Relaxed structures from a DFT study of CH2 adsorbed on Ru(0001) precovered with 1.9 (Cp) per nm²

They can include metastable forms and reference structures, such as a clean host or a free molecule. Learned potentials proposed many of the starting structures, and made any amorphous part.

A slab (C16H17Ru100), relaxed in rev-vdW-DF2 with the first 50 atoms held:
133
Lattice="13.5531 0 0 -6.7765 11.7373 0 0 0 22.5" pbc="T T F"
Ru 0 1.565 6
Ru 2.711 1.565 6
Ru 5.421 1.565 6
Ru 8.132 1.565 6
Ru 10.842 1.565 6
Ru -1.355 3.912 6
Ru 1.355 3.912 6
Ru 4.066 3.912 6
Ru 6.777 3.912 6
Ru 9.487 3.912 6
Ru -2.711 6.26 6
Ru 0 6.26 6
Ru 2.711 6.26 6
Ru 5.421 6.26 6
Ru 8.132 6.26 6
Ru -4.066 8.607 6
Ru -1.355 8.607 6
Ru 1.355 8.607 6
Ru 4.066 8.607 6
Ru 6.776 8.607 6
Ru -5.421 10.955 6
Ru -2.711 10.955 6
Ru 0 10.955 6
Ru 2.711 10.955 6
Ru 5.421 10.955 6
Ru 1.355 0.782 8.138
Ru 4.066 0.782 8.138
Ru 6.777 0.782 8.138
Ru 9.487 0.782 8.138
Ru 12.198 0.782 8.138
Ru 0 3.13 8.138
Ru 2.711 3.13 8.138
Ru 5.421 3.13 8.138
Ru 8.132 3.13 8.138
Ru 10.843 3.13 8.138
Ru -1.355 5.477 8.138
Ru 1.355 5.477 8.138
Ru 4.066 5.477 8.138
Ru 6.777 5.477 8.138
Ru 9.487 5.477 8.138
Ru -2.711 7.825 8.138
Ru 0 7.825 8.138
Ru 2.711 7.825 8.138
Ru 5.421 7.825 8.138
Ru 8.132 7.825 8.138
Ru -4.066 10.172 8.138
Ru -1.355 10.172 8.138
Ru 1.355 10.172 8.138
Ru 4.066 10.172 8.138
Ru 6.777 10.172 8.138
Ru 0.005 10.951 10.242
Ru -0.006 1.562 10.272
Ru 2.709 1.567 10.279
Ru 5.417 1.564 10.278
Ru 8.131 1.573 10.28
Ru 10.853 1.57 10.255
Ru -1.356 3.908 10.266
Ru 1.351 3.899 10.258
Ru 4.06 3.916 10.27
Ru 6.776 3.92 10.285
Ru 9.479 3.92 10.26
Ru -2.718 6.26 10.274
Ru -0.003 6.264 10.289
Ru 2.706 6.265 10.277
Ru 5.429 6.264 10.258
Ru 8.137 6.263 10.271
Ru -4.058 8.612 10.283
Ru -1.354 8.609 10.277
Ru 1.353 8.607 10.279
Ru 4.064 8.606 10.286
Ru 6.775 8.604 10.273
Ru -5.427 10.948 10.269
Ru -2.706 10.954 10.265
Ru 2.717 10.963 10.28
Ru 5.423 10.953 10.253
Ru 1.348 0.735 12.318
Ru 9.493 0.78 12.334
Ru 5.41 3.123 12.314
Ru 8.135 3.172 12.322
Ru -1.396 5.521 12.324
Ru 9.511 5.498 12.333
Ru -2.708 7.797 12.335
Ru 0.008 7.812 12.336
Ru 8.181 7.838 12.326
Ru 2.659 7.859 12.335
Ru 1.381 10.141 12.327
Ru -4.097 10.174 12.324
Ru 4.076 10.165 12.32
Ru 6.807 10.186 12.323
Ru 4.04 0.807 12.438
Ru 6.771 0.79 12.358
Ru 12.217 0.777 12.43
Ru 0.004 3.136 12.373
Ru 2.714 3.131 12.383
Ru 10.859 3.145 12.4
Ru 1.343 5.487 12.367
Ru 4.093 5.487 12.372
Ru 6.79 5.472 12.432
Ru 5.437 7.847 12.351
Ru -1.356 10.165 12.368
C 1.356 3.82 13.784
H 1.387 4.983 14.125
C -0.354 11.145 14.436
C 11.209 0.382 14.509
C 6.31 0.858 14.475
C 9.82 0.864 14.457
C 4.864 1.162 14.525
C 9.896 2.325 14.463
C 11.275 2.737 14.532
C 4.589 5.369 14.516
C 6.636 6.536 14.531
C 4.307 6.78 14.465
C 5.555 7.528 14.485
C -1.675 10.548 14.49
C -2.64 11.662 14.535
C 12.097 1.508 14.558
C 6.059 5.222 14.556
H 3.344 7.215 14.75
H 0.546 10.601 14.741
H 9.066 2.965 14.778
H 1.296 3.375 14.795
H 4.471 2.091 14.94
H 7.639 6.771 14.891
H 4.694 11.125 14.878
H -3.645 11.55 14.944
H 9.026 0.332 14.985
H -0.463 1.473 15.003
H 7.041 1.478 15
H -1.954 3.669 14.996
H 6.552 4.358 15.003
H 3.908 4.645 14.966
H 5.645 8.498 14.978
H -1.861 9.593 14.984

A slab (C16H17Ru100), relaxed in rev-vdW-DF2 with the first 50 atoms held:
133
Lattice="13.5531 0 0 -6.7765 11.7373 0 0 0 22.5" pbc="T T F"
Ru 0 1.565 6
Ru 2.711 1.565 6
Ru 5.421 1.565 6
Ru 8.132 1.565 6
Ru 10.842 1.565 6
Ru -1.355 3.912 6
Ru 1.355 3.912 6
Ru 4.066 3.912 6
Ru 6.777 3.912 6
Ru 9.487 3.912 6
Ru -2.711 6.26 6
Ru 0 6.26 6
Ru 2.711 6.26 6
Ru 5.421 6.26 6
Ru 8.132 6.26 6
Ru -4.066 8.607 6
Ru -1.355 8.607 6
Ru 1.355 8.607 6
Ru 4.066 8.607 6
Ru 6.776 8.607 6
Ru -5.421 10.955 6
Ru -2.711 10.955 6
Ru 0 10.955 6
Ru 2.711 10.955 6
Ru 5.421 10.955 6
Ru 1.355 0.782 8.138
Ru 4.066 0.782 8.138
Ru 6.777 0.782 8.138
Ru 9.487 0.782 8.138
Ru 12.198 0.782 8.138
Ru 0 3.13 8.138
Ru 2.711 3.13 8.138
Ru 5.421 3.13 8.138
Ru 8.132 3.13 8.138
Ru 10.843 3.13 8.138
Ru -1.355 5.477 8.138
Ru 1.355 5.477 8.138
Ru 4.066 5.477 8.138
Ru 6.777 5.477 8.138
Ru 9.487 5.477 8.138
Ru -2.711 7.825 8.138
Ru 0 7.825 8.138
Ru 2.711 7.825 8.138
Ru 5.421 7.825 8.138
Ru 8.132 7.825 8.138
Ru -4.066 10.172 8.138
Ru -1.355 10.172 8.138
Ru 1.355 10.172 8.138
Ru 4.066 10.172 8.138
Ru 6.777 10.172 8.138
Ru -2.702 6.268 10.246
Ru 0.003 10.95 10.242
Ru -0.005 1.557 10.273
Ru 2.706 1.565 10.288
Ru 5.416 1.561 10.283
Ru 8.128 1.569 10.285
Ru 10.854 1.564 10.256
Ru -1.362 3.919 10.272
Ru 1.355 3.918 10.278
Ru 4.062 3.917 10.272
Ru 6.773 3.918 10.281
Ru 9.478 3.919 10.275
Ru -0.009 6.258 10.285
Ru 2.706 6.262 10.264
Ru 5.42 6.259 10.264
Ru 8.132 6.263 10.281
Ru -4.058 8.604 10.283
Ru -1.36 8.603 10.271
Ru 1.36 8.612 10.28
Ru 4.065 8.605 10.276
Ru 6.773 8.608 10.273
Ru -5.426 10.963 10.271
Ru -2.709 10.956 10.259
Ru 2.715 10.962 10.277
Ru 5.424 10.954 10.255
Ru 1.341 0.78 12.331
Ru 9.498 0.773 12.338
Ru 2.673 3.143 12.326
Ru 5.423 3.122 12.311
Ru 0.037 3.154 12.32
Ru 8.118 3.164 12.319
Ru 1.317 5.472 12.34
Ru 0.044 7.828 12.329
Ru 2.661 7.834 12.328
Ru 5.423 7.843 12.345
Ru 8.133 7.861 12.322
Ru 1.378 10.137 12.323
Ru -4.087 10.151 12.327
Ru 4.069 10.159 12.316
Ru 6.816 10.186 12.324
Ru 4.036 0.804 12.433
Ru 6.769 0.787 12.371
Ru 12.215 0.77 12.436
Ru 10.85 3.108 12.377
Ru -1.303 5.46 12.408
Ru 4.056 5.47 12.405
Ru 6.772 5.478 12.412
Ru 9.499 5.478 12.362
Ru -2.714 7.861 12.398
Ru -1.361 10.159 12.366
C -2.622 6.32 13.76
H 9.941 5.696 14.112
C 9.873 2.289 14.45
C -0.323 11.256 14.435
C 11.251 0.395 14.525
C 9.846 0.83 14.467
C 6.269 0.958 14.482
C 4.807 1.194 14.522
C 11.236 2.75 14.515
C 4.647 5.247 14.54
C 6.126 5.206 14.548
C 4.256 6.63 14.486
C 6.601 6.561 14.501
C 5.453 7.473 14.469
C -1.617 10.592 14.478
C -2.634 11.658 14.522
C 12.097 1.552 14.556
H 9.019 2.908 14.747
H 0.595 10.751 14.749
H -2.236 6.559 14.767
H 7.592 6.871 14.842
H 3.279 6.994 14.813
H 4.771 11.153 14.906
H -3.634 11.496 14.926
H 9.066 0.28 14.995
H -0.453 1.563 14.982
H 6.972 1.617 14.996
H 4.368 2.094 14.956
H -2.022 3.7 14.962
H 6.689 4.388 15
H 4.029 4.475 15
H 5.48 8.435 14.986
H -1.757 9.64 14.994

A slab (C16H17Ru100), relaxed in rev-vdW-DF2 with the first 50 atoms held:
133
Lattice="13.5531 0 0 -6.7765 11.7373 0 0 0 22.5" pbc="T T F"
Ru 0 1.565 6
Ru 2.711 1.565 6
Ru 5.421 1.565 6
Ru 8.132 1.565 6
Ru 10.842 1.565 6
Ru -1.355 3.912 6
Ru 1.355 3.912 6
Ru 4.066 3.912 6
Ru 6.777 3.912 6
Ru 9.487 3.912 6
Ru -2.711 6.26 6
Ru 0 6.26 6
Ru 2.711 6.26 6
Ru 5.421 6.26 6
Ru 8.132 6.26 6
Ru -4.066 8.607 6
Ru -1.355 8.607 6
Ru 1.355 8.607 6
Ru 4.066 8.607 6
Ru 6.776 8.607 6
Ru -5.421 10.955 6
Ru -2.711 10.955 6
Ru 0 10.955 6
Ru 2.711 10.955 6
Ru 5.421 10.955 6
Ru 1.355 0.782 8.138
Ru 4.066 0.782 8.138
Ru 6.777 0.782 8.138
Ru 9.487 0.782 8.138
Ru 12.198 0.782 8.138
Ru 0 3.13 8.138
Ru 2.711 3.13 8.138
Ru 5.421 3.13 8.138
Ru 8.132 3.13 8.138
Ru 10.843 3.13 8.138
Ru -1.355 5.477 8.138
Ru 1.355 5.477 8.138
Ru 4.066 5.477 8.138
Ru 6.777 5.477 8.138
Ru 9.487 5.477 8.138
Ru -2.711 7.825 8.138
Ru 0 7.825 8.138
Ru 2.711 7.825 8.138
Ru 5.421 7.825 8.138
Ru 8.132 7.825 8.138
Ru -4.066 10.172 8.138
Ru -1.355 10.172 8.138
Ru 1.355 10.172 8.138
Ru 4.066 10.172 8.138
Ru 6.777 10.172 8.138
Ru -2.696 6.27 10.246
Ru -2.714 10.951 10.247
Ru 0.002 1.566 10.267
Ru 2.709 1.568 10.284
Ru 5.417 1.56 10.285
Ru 8.131 1.56 10.291
Ru 10.847 1.558 10.259
Ru -1.352 3.926 10.267
Ru 1.362 3.92 10.282
Ru 4.061 3.912 10.268
Ru 6.772 3.917 10.284
Ru 9.489 3.913 10.28
Ru -0.005 6.259 10.286
Ru 2.711 6.259 10.27
Ru 5.416 6.263 10.262
Ru 8.132 6.268 10.277
Ru -4.057 8.604 10.284
Ru -1.357 8.6 10.266
Ru 1.362 8.615 10.283
Ru 4.073 8.604 10.284
Ru 6.78 8.613 10.27
Ru -5.425 10.964 10.265
Ru 0.003 10.958 10.253
Ru 2.71 10.961 10.27
Ru 5.423 10.96 10.262
Ru 1.355 0.775 12.325
Ru 2.67 3.14 12.329
Ru 5.414 3.119 12.314
Ru 8.121 3.147 12.311
Ru 10.841 3.12 12.341
Ru 0.047 3.156 12.334
Ru 1.323 5.475 12.343
Ru 0.047 7.833 12.328
Ru 2.667 7.833 12.325
Ru 8.134 7.872 12.329
Ru -4.093 10.148 12.334
Ru 1.37 10.148 12.321
Ru 4.05 10.16 12.315
Ru 6.81 10.195 12.322
Ru 4.04 0.794 12.397
Ru 6.777 0.798 12.42
Ru 9.515 0.791 12.422
Ru 12.223 0.767 12.383
Ru -1.304 5.468 12.414
Ru 4.059 5.474 12.435
Ru 6.775 5.469 12.353
Ru 9.498 5.476 12.356
Ru 5.415 7.842 12.365
Ru -2.712 7.867 12.401
Ru -1.355 10.159 12.354
C -2.631 6.323 13.76
H 9.908 5.737 14.106
C 6.489 6.88 14.441
C 10.318 0.391 14.547
C 11.779 0.584 14.525
C 4.572 1.088 14.508
C 6.048 1.213 14.513
C 9.695 1.684 14.521
C 12.018 2.003 14.462
C 10.747 2.715 14.465
C 4.932 5.127 14.54
C 6.374 5.433 14.486
C 4.202 6.361 14.546
C 5.168 7.474 14.496
C -1.273 10.642 14.469
C -2.513 11.418 14.473
C -0.174 11.621 14.495
H 7.4 7.416 14.73
H -0.59 2.471 14.756
H -2.245 6.549 14.77
H -3.467 11.002 14.804
H 8.705 1.885 14.93
H 0.81 11.37 14.893
H 3.914 1.824 14.974
H 6.551 2.071 14.963
H 10.641 3.674 14.978
H 4.541 4.197 14.955
H 7.125 4.812 14.979
H 3.197 6.471 14.954
H 4.979 8.43 14.988
H -1.2 9.694 15.008
H 3.079 11.229 14.958
H 5.7 11.613 14.973

A slab (C16H17Ru100), relaxed in rev-vdW-DF2 with the first 50 atoms held:
133
Lattice="13.5531 0 0 -6.7765 11.7373 0 0 0 22.5" pbc="T T F"
Ru 0 1.565 6
Ru 2.711 1.565 6
Ru 5.421 1.565 6
Ru 8.132 1.565 6
Ru 10.842 1.565 6
Ru -1.355 3.912 6
Ru 1.355 3.912 6
Ru 4.066 3.912 6
Ru 6.777 3.912 6
Ru 9.487 3.912 6
Ru -2.711 6.26 6
Ru 0 6.26 6
Ru 2.711 6.26 6
Ru 5.421 6.26 6
Ru 8.132 6.26 6
Ru -4.066 8.607 6
Ru -1.355 8.607 6
Ru 1.355 8.607 6
Ru 4.066 8.607 6
Ru 6.776 8.607 6
Ru -5.421 10.955 6
Ru -2.711 10.955 6
Ru 0 10.955 6
Ru 2.711 10.955 6
Ru 5.421 10.955 6
Ru 1.355 0.782 8.138
Ru 4.066 0.782 8.138
Ru 6.777 0.782 8.138
Ru 9.487 0.782 8.138
Ru 12.198 0.782 8.138
Ru 0 3.13 8.138
Ru 2.711 3.13 8.138
Ru 5.421 3.13 8.138
Ru 8.132 3.13 8.138
Ru 10.843 3.13 8.138
Ru -1.355 5.477 8.138
Ru 1.355 5.477 8.138
Ru 4.066 5.477 8.138
Ru 6.777 5.477 8.138
Ru 9.487 5.477 8.138
Ru -2.711 7.825 8.138
Ru 0 7.825 8.138
Ru 2.711 7.825 8.138
Ru 5.421 7.825 8.138
Ru 8.132 7.825 8.138
Ru -4.066 10.172 8.138
Ru -1.355 10.172 8.138
Ru 1.355 10.172 8.138
Ru 4.066 10.172 8.138
Ru 6.777 10.172 8.138
Ru 0.002 6.256 10.242
Ru -4.078 8.614 10.248
Ru -0.004 1.561 10.263
Ru 2.716 1.567 10.276
Ru 5.424 1.564 10.266
Ru 8.13 1.569 10.264
Ru 10.852 1.564 10.273
Ru -1.349 3.914 10.292
Ru 1.364 3.914 10.265
Ru 4.072 3.917 10.295
Ru 6.783 3.909 10.273
Ru 9.49 3.912 10.272
Ru -2.71 6.266 10.287
Ru 2.716 6.265 10.258
Ru 5.425 6.265 10.274
Ru 8.137 6.273 10.263
Ru -1.352 8.606 10.294
Ru 1.353 8.603 10.283
Ru 4.066 8.605 10.284
Ru 6.788 8.609 10.296
Ru -5.423 10.949 10.274
Ru -2.711 10.951 10.257
Ru 0.001 10.957 10.265
Ru 2.71 10.961 10.275
Ru 5.415 10.958 10.264
Ru 4.073 0.745 12.324
Ru 1.39 0.76 12.338
Ru 2.756 3.143 12.335
Ru 5.387 3.136 12.325
Ru 10.845 3.18 12.319
Ru -1.391 5.48 12.328
Ru 1.371 5.489 12.345
Ru 4.099 5.465 12.329
Ru 6.775 5.507 12.331
Ru 9.496 5.463 12.328
Ru 5.46 7.834 12.342
Ru -1.359 10.204 12.314
Ru 1.34 10.161 12.312
Ru 4.088 10.164 12.323
Ru 6.725 10.159 12.33
Ru 6.756 0.776 12.432
Ru 9.478 0.768 12.354
Ru 12.213 0.783 12.427
Ru -0.007 3.129 12.367
Ru 8.116 3.149 12.377
Ru -2.72 7.82 12.361
Ru -0.014 7.833 12.402
Ru 8.072 7.786 12.428
Ru 2.728 7.851 12.418
Ru -4.048 10.207 12.396
C -4.147 8.657 13.755
H -3.151 8.05 14.111
C 1.107 2.309 14.439
C 9.081 2.255 14.45
C -0.164 0.35 14.515
C 7.581 0.452 14.536
C 9.015 0.797 14.476
C 1.202 0.858 14.478
C 12.473 1.457 14.544
C 6.815 1.663 14.547
C -0.281 2.704 14.506
C 7.746 2.804 14.509
C 1.413 5.964 14.458
C 0.193 6.782 14.467
C 2.54 6.912 14.496
C 0.55 8.178 14.51
C 2.03 8.255 14.519
H 1.946 2.957 14.716
H 9.961 2.829 14.75
H -0.771 6.402 14.816
H -4.54 8.877 14.763
H 2.044 0.332 14.931
H 5.804 1.741 14.949
H 3.526 6.634 14.873
H 6.362 11.079 14.854
H 9.761 0.192 14.998
H 11.508 1.4 15.043
H -0.613 3.622 14.995
H 7.52 3.764 14.973
H 1.458 5.035 15.033
H -0.086 8.935 14.972
H 2.575 9.092 14.959
H 0.443 11.248 14.952
